First-principles data

a-Ga2O3, Ga atom (bonded to 4 O and 1 H; to 5 O without the defect; 1.81 Å from the defect) at an O vacancy holding two H (charge 0; as two H on metals; the missing O was bonded to 3 Ga; nearest metals Ga at 1.8 Å, Ga at 1.8 Å, Ga at 2.5 Å, Ga at 3.1 Å and Ga at 3.5 Å) by LAK on r²SCAN geometries (remark: such values missed their lab check; a learned potential made the glass) → quadrupole interaction constant C_Q of the ⁷¹Ga nucleus -15.9 MHz
the reaction BF3* → BF2* + F* on Rh(111) by harmonic transition-state theory on rev-vdW-DF2 (remark: this method missed its lab check on barriers) → lg(k_fwd/s⁻¹) at 200 °C 0.8, lg(k_fwd/s⁻¹) at 300 °C 2.7, lg(k_fwd/s⁻¹) at 400 °C 4.0, common logarithm of the rate constant of the back reaction in s⁻¹ per site, at 300 °C and unit coverages 11.2, log10 of the reactive sticking coefficient at 300 °C -10.3
gaseous GaF2(OMe2), name: (dimethyl ether)difluorogallium by ωB97M-V//ωB97X-D3(BJ) (remark: not checked against measurements) → AIE 7.04 eV
melt-quenched amorphous InGaZnO4 (quench rate 270 K/ps), Zn atom (bonded to 4 O at 2.00 to 2.10 Å), quenched, defect-free, sample ID 5 by DFT (r2SCAN) (remark: such values missed their lab check; a learned potential made the glass) → QCC C_Q for Zn-67 15.5 MHz, quadrupole asymmetry parameter η 0.53